Computed values

[HSE06+D3] orthorhombic MnIn2F6 [No. 74]: largest site-resolved magnetic moment = 4.25 μB, magnetization = 0.00 T, energy change from FM to the most stable non-FM ordering = -7 meV per magnetic atom
[DFT-r2SCAN] orthorhombic SrAgGe2 [No. 63], (151)-oriented surface: γ_surf = 0.73 J/m²
[r²SCAN+rVV10] La2TeBr2 [R-3m]: shear modulus μ = 11 GPa, elastic modulus (E) = 29 GPa
[r²SCAN+rVV10] tetragonal Ti2SnO6 [No. 136], (110)-oriented surface: ionization potential = 7.88 eV